Calculated properties

crystal  symmetry  theory  result
RbYbP4O12  P21/c  r²SCAN shifted to the HSE06 gap  RI at 589 nm (vibration direction 57° from a) 1.55; refractive index (589 nm, 23° from c) 1.56; n<sub>b</sub>(589 nm) 1.56
CeAl<sub>2</sub>CmO<sub>6</sub>  Imm2  r²SCAN+U shifted to the HSE06 gap  n<sub>a</sub>(589 nm) 2.02; n<sub>b</sub>(589 nm) 2.01; refractive index at 589 nm for light polarized along c 2.04
C<sub>13</sub>H<sub>13</sub>F<sub>3</sub>N<sub>2</sub>O<sub>2</sub>  P-1  r²SCAN+rVV10 shifted to the HSE06 gap  RI at 589 nm (vibration direction 20° from a) 1.50; refractive index at 589 nm for light polarized at 22° to b 1.88; refractive index (589 nm, 28° from c) 1.93
Fr<sub>2</sub>CdBr<sub>2</sub>Cl<sub>2</sub>  I4/mmm  r²SCAN+rVV10 shifted to the HSE06 gap  ordinary refractive index at 589 nm 1.80; refractive index at 589 nm for light polarized along c 1.83
Ba₂ZnB₂S₆  C2/m, #12  r²SCAN shifted to the HSE06 gap  refractive index (589 nm, 14° from c) 2.14; RI at 589 nm (vibration direction 12° from a) 2.47; n<sub>b</sub>(589 nm) 2.52
Cs4GeTe6  P21/c  r²SCAN+rVV10 shifted to the HSE06 gap  index of refraction at 589 nm approximately perpendicular to the bc-plane 2.76; n<sub>b</sub>(589 nm) 3.15; refractive index (589 nm, 5° from c) 3.49
Ti2I3Br3  P-62m  r²SCAN+U+rVV10 shifted to the HSE06 gap  ordinary refractive index at 589 nm 2.32; refractive index at 589 nm for light polarized along c 2.48
CsH<sub>2</sub>I  Pmmn  r²SCAN shifted to the HSE06 gap + spin-orbit coupling  n<sub>a</sub>(589 nm) 1.71; n<sub>b</sub>(589 nm) 1.76; refractive index at 589 nm for light polarized along c 1.72